Simulation summary

Formula, Space group, System, Method, Remark, Result
Ti₃WAl₂C₂, No. 156, "(112̄0)-oriented surface, 4.5 Å thick film", HSE03, doubtful: it includes the strain energy of another functional's geometry, surface energy 2.73 J/m²
LuPtP, No. 187, -, DFT-r2SCAN, -, volume 18.2 Å³ per atom
BaCa3Ir, R-3m, "Cs substituting for Ba, 1 in 7", optPBE-vdW, -, density of states within about 0.4 eV of the Fermi level 0.782 states/eV per atom
BaPdO₃, No. 12, "(010)-oriented surface, 8.4 Å thick film", DFT-HSE06, -, electron affinity 3.44 eV